[DFT (PBEsol)] MgTi2O4 (Fd-3m), +1% biaxial strain in the (001) plane (remark: doubtful): volume per atom = 11 Å^3/atom
[r2SCAN meta-GGA] Pb3CdSeTe3 (Pmmm): volume per atom = 32 Å^3/atom
[SevenNet-0+D3(BJ) (machine-learned potential)] Li2AgBr3 (C2/m): volume per atom = 21 Å^3/atom
[DFT (PBEsol)] MoRu9 (P-6m2), -0.5% biaxial strain in the (0001) plane: volume per atom = 13 Å^3/atom